non-crystalline In-Zn oxide of metal composition In:Zn = 1:1, O atom (bonded to 3 In and 1 Zn; 2.93 Å from the defect) at an O vacancy holding two H (charge +2; as one H on metal and a hydroxyl; the missing O was bonded to 2 In and 2 Zn; nearest metals Zn at 1.9 Å, In at 2.1 Å, Zn at 2.6 Å, In at 3.0 Å and In at 3.6 Å)
functional: HSE06 on r²SCAN geometries
remark: such values missed their lab check; a learned potential made the glass
oxygen-17 quadrupolar coupling C_Q: -2.28 MHz

non-crystalline Ga-Zn oxide of metal composition Ga:Zn = 2:1, O atom (bonded to 2 Ga and 1 Zn; 3.13 Å from the defect) (the higher in coupling of 2 such) at an O vacancy holding two H (charge +2; as one H on metal and a hydroxyl; the missing O was bonded to 2 Ga and 2 Zn; nearest metals Ga at 1.9 Å, Zn at 1.9 Å, Ga at 2.4 Å, Zn at 2.5 Å and Zn at 3.3 Å)
functional: DFT-r2SCAN
remark: such values missed their lab check; a learned potential made the glass
oxygen-17 quadrupolar coupling C_Q: 5.00 MHz
ηQ: 0.49